Calculated properties

Task: estimate the DFT (r2SCAN) result for Ni3PtAl4 intermetallic (R3, No. 146).
Answer: average volume of nickel atoms by Bader partitioning 17.4 Å3, average volume of platinum atoms by Bader partitioning 26.5 Å3 and average volume of aluminum atoms by Bader partitioning 5.7 Å3

Task: estimate the DFT (r2SCAN) result for Sc4P2SeS (I-4m2).
Answer: average volume of scandium atoms by Bader partitioning 10.8 Å3, average volume of phosphorus atoms by Bader partitioning 27.5 Å3, average volume of selenium atoms by Bader partitioning 27.5 Å3 and average volume of sulfur atoms by Bader partitioning 25.8 Å3

Q: What does r2SCAN+rVV10 give for CsRbCa2As2 (P4mm)?
A: The average volume of cesium atoms by Bader partitioning is 42.5 Å3, the average volume of rubidium atoms by Bader partitioning is 33.0 Å3, the average volume of calcium atoms by Bader partitioning is 15.8 Å3 and the average volume of arsenic atoms by Bader partitioning is 52.5 Å3.

Q: What does DFT (r2SCAN) give for the nickel germanide Ni7Ge (Fm-3m, No. 225)?
A: The average volume of nickel atoms by Bader partitioning is 10.6 Å3 and the average volume of germanium atoms by Bader partitioning is 12.2 Å3.

Task: estimate the DFT (r2SCAN) result for the potassium sodium yttrium fluoride K2NaYF6 (Fm-3m, No. 225).
Answer: average volume of potassium atoms by Bader partitioning 21.2 Å3, average volume of sodium atoms by Bader partitioning 7.3 Å3, average volume of yttrium atoms by Bader partitioning 11.9 Å3 and average volume of fluorine atoms by Bader partitioning 17.4 Å3

Task: estimate the DFT (r2SCAN) result for KScHBP2O9 (P-1).
Answer: average volume of potassium atoms by Bader partitioning 19.7 Å3, average volume of scandium atoms by Bader partitioning 8.4 Å3, average volume of hydrogen atoms by Bader partitioning 2.5 Å3, average volume of boron atoms by Bader partitioning 1.1 Å3, average volume of phosphorus atoms by Bader partitioning 2.7 Å3 and average volume of oxygen atoms by Bader partitioning 15.8 Å3

Task: estimate the DFT (r2SCAN) result for the gadolinium uranium oxide Gd2UO6 (Immm, No. 71).
Answer: average volume of gadolinium atoms by Bader partitioning 13.8 Å3, average volume of uranium atoms by Bader partitioning 13.8 Å3 and average volume of oxygen atoms by Bader partitioning 12.4 Å3

Task: estimate the DFT (r2SCAN) result for the molybdenum germanide MoGe2 (Pnma, No. 62).
Answer: average volume of molybdenum atoms by Bader partitioning 15.3 Å3 and average volume of germanium atoms by Bader partitioning 15.9 Å3

Task: estimate the r2SCAN+rVV10 result for the potassium lead gallium telluride KPbGaTe3 (Cmcm, No. 63).
Answer: average volume of potassium atoms by Bader partitioning 23.0 Å3, average volume of lead atoms by Bader partitioning 26.4 Å3, average volume of gallium atoms by Bader partitioning 18.1 Å3 and average volume of tellurium atoms by Bader partitioning 46.7 Å3

Task: estimate the DFT (r2SCAN) result for CaMgCu4 intermetallic (F-43m, No. 216).
Answer: average volume of calcium atoms by Bader partitioning 12.8 Å3, average volume of magnesium atoms by Bader partitioning 7.1 Å3 and average volume of copper atoms by Bader partitioning 18.2 Å3

Q: What does r2SCAN+U give for BaNi3V2O8(OH)2 (R-3m, No. 166)?
A: The average volume of barium atoms by Bader partitioning is 25.6 Å3, the average volume of nickel atoms by Bader partitioning is 8.5 Å3, the average volume of vanadium atoms by Bader partitioning is 7.5 Å3, the average volume of oxygen atoms by Bader partitioning is 14.0 Å3 and the average volume of hydrogen atoms by Bader partitioning is 1.4 Å3.

Q: What does r2SCAN+rVV10 give for C16H18O3 (P2_1, No. 4)?
A: The average volume of carbon atoms by Bader partitioning is 9.2 Å3, the average volume of hydrogen atoms by Bader partitioning is 5.9 Å3 and the average volume of oxygen atoms by Bader partitioning is 14.2 Å3.